DFT results

formula & case & theory & remark & result \\
\hline
aqueous cleavage of the Si-O bond of Si(OH)-O at a bridgehead of the cage Si(OSiH2O)3SiH (a cluster model of SiO2) by water & 3 further explicit waters, in pure water, associative path & PBE0-D3(BJ)/SMD//B3LYP-D4 & this method missed its lab check; the change with temperature is unreliable & lg(k/s⁻¹) per bond from Eyring theory in pure H2O at 80 °C -2.0; lg(k/s⁻¹) per bond from Eyring theory in pure H2O at 160 °C -1.1 \\
oxidation of the Ge–Si bond in GeH₂(SiH₃)-SiH₃ (a cluster model of SiGe) by aqueous H₂O₂ in the presence of HCl & 3 further explicit waters, etchant at 1 mol/L, its parts already together, one-step oxidation & ωB97M-V/C-PCM//B3LYP-D4 & this method missed its lab check; the change with temperature is unreliable; ωB97M-V's barriers for Ge and SiGe are far above those from measured etch rates & log₁₀(k_TST/s⁻¹) per bond (80 °C, [preassociated etchant] = 1 M) -9.9 \\